DFT results

We ran PBEsol + spin-orbit coupling + Landauer transport on N at the Σ3 (112)[1-10] symmetric tilt grain boundary in fcc Ir (interstitial, 2.76 solute atoms per nm²) (remark: the same calculation in r2SCAN missed its lab check on pure metals' clean boundaries; the solute changed the boundary's structure; may not be converged) and found that its added area-specific resistance vs. the undoped boundary is -0.039 fΩ m², its Sharvin-corrected specific resistance is 0.563 fΩ m², its mean probability of electron backscattering at the interface is 51.7 % and its Landauer conductance divided by cross-sectional area is 0.9183 ×10¹⁵ S/m².
We ran r²SCAN on a free-standing 2.05 nm diameter [0001] nanowire of MoP in P-6m2 (73 atoms per repeat, as Mo37P36) (remark: magnetic here, unlike the bulk, perhaps spuriously; functionals differ widely on its moments; its moments gain little, and may vanish with more k-points) and found that its electronic density of states at the Fermi energy, N(E_F) is 0.509 states/(eV atom).